compound & space group & system & theory & result & measured \\
\hline
CO2 & No. 180 & - & DFT (PBE) & calculated band gap 6.35 eV & - \\
potassium tantalum niobium oxide K2TaNbO6 & No. 123 & uniaxial strain ε = -2.4% along [001] & DFT (PBE) & energy relative to the unstrained cell 9.532 meV/atom; uniaxial stress, positive in tension -10.14 GPa & - \\
SnVS2Se2 & - & nanosheet & hybrid DFT (HSE06) & calculated band gap 0.00 eV & - \\
Ca4PNbS8 & No. 12 & - & SevenNet-l3i5 (machine-learned potential) & formation energy -1.24 eV per atom & - \\
TiSi3O8 & No. 166 & R-3m ordering, 38% unlike pairs & DFT (PBE) & energy relative to the R3m order with 50% unlike pairs 2.329 meV/atom & - \\
Al4As3Sb & R3m & at 8 GPa & DFT (PBE) & hole mass (harmonic mean over directions) 0.273 m_e & - \\
GeSi2O6 & No. 21 & +1.6% biaxial strain parallel to (001), zero out-of-plane strain & DFT (PBE) & mean in-plane stress, positive in tension 3.364 GPa & - \\
HfPd2Te4Se2 & P3m1 & +1.6% biaxial strain in the (0001) plane & PBE+D3(BJ) & density of states within about 0.2 eV of the Fermi level 0.477 states/eV per atom; energy relative to the unstrained cell 4.201 meV/atom; mean in-plane stress, positive in tension 1.689 GPa & - \\
cesium gold aluminum iodide Cs2AuAlI6 & No. 123 & - & DFT (r2SCAN) & density 5.224 g/cm³; mean distance to the nearest neighbour 3.057 Å; lattice constant a 5.767 Å; lattice constant c 11.96 Å; mean distance from the Al site to its 6 nearest neighbours 2.816 Å & - \\
indium aluminum oxide In3AlO6 & No. 146 & biaxially strained by -0.8% in the (0001) plane & DFT (PBEsol) & lattice constant a 5.294 Å; lattice constant c 14.17 Å; density 6.768 g/cm³; mean distance to the nearest neighbour 1.989 Å; shortest distance from In to its first shell of neighbours 2.099 Å; longest distance from In to its first shell of neighbours 2.272 Å & - \\
MoSeTe & No. 156 & - & r2SCANh & calculated band gap 0.90 eV & - \\
Cu2H2OS & No. 6 & biaxially strained by +1.6% in the (001) plane & DFT (PBE) & energy relative to the unstrained cell 0.842 meV/atom; mean in-plane stress, positive in tension 0.775 GPa & - \\
Co-Cu compound Co4Cu3 & No. 156 & - & DFT (PBEsol) & net magnetic moment 0.88 μB per atom & - \\
InGaO3 & R-3 & at 4 GPa & GLLB-SC & calculated band gap 3.90 eV & InGaO3 (β-Ga2O3 type, C2/m) at ambient pressure: band gap = 3.3 eV (approximate) \\
ScInSi2O7 & No. 15 & - & hybrid DFT (HSE06) & calculated band gap 5.46 eV & - \\
B2 CoAl & No. 221 & uniaxial strain ε = +1.5% along [111] & SevenNet-0 (machine-learned potential) & volume 11.7 Å³ per atom & - \\